First-principles data

When Li3AgNb4O12 [Im-3] is calculated with HSE, the magnetization M is 0.0 Bohr magnetons per atom. We ran r2SCAN+U on triclinic V3TiO8 [P1] and found that its magnetization M is 0.2 Bohr magnetons per atom. When 2H-AlAuO2 is calculated with HSE, the calculated minimum direct band gap is 2.59 eV and the bandgap calculated with spin–orbit coupling (SOC) is 1.73 eV. We ran Boltzmann equation in PET-MAD, on a structure that the potential relaxed and DFT didn't on BaMg2WN4 [P3121] (temperature: 300) and found that its orientationally averaged κph at T = 300 K from the BTE with MLIP force constants is 8.29 W/mK, its largest eigenvalue of the κl tensor at 300 K (MLIP + BTE) is 8.66 W/mK, its κL along the lowest-κ direction at 300 K (MLIP, BTE) is 8.10 W/mK, its ratio of maximum to minimum directional lattice thermal conductivity at 300 K from the Boltzmann transport equation with a machine learning interatomic potential is 1.07, its average isotopically pure lattice thermal conductivity at 300 K (BTE, machine-learning potential) is 8.39 W/mK and its average phonon linewidth-to-frequency ratio at 300 K from the Boltzmann transport equation with a machine-learned interatomic potential is 1.17 %. We ran r2SCAN+rVV10 on a monoclinic Sr2Ba2AsPH2(013) slab [P2_1/m] and found that its surface formation energy is 0.6 J/m^2. When rhombohedral Y2Si7O2 [R-3m] is calculated with r²SCAN, the modulus of elasticity in shear is 64 GPa and the tensile modulus is 159 GPa. When orthorhombic Hf2LiN3 [Immm] is calculated with r2SCAN, quasi-harmonic to first order, the average linear CTE at 300 K (r2SCAN) is 9.1 10⁻⁶/K, the average linear thermal expansion coefficient from 300 to 1000 K calculated with r2SCAN is 10.3 10⁻⁶/K, the average Grüneisen parameter at 300 K (r2SCAN) is 1.87 and the thermal pressure coefficient αK_T at 300 K calculated with r²SCAN is 5.23 MPa/K. We ran r²SCAN on orthorhombic Ti2GeSi3 [C222_1] and found that its bulk modulus B0 is 141 GPa.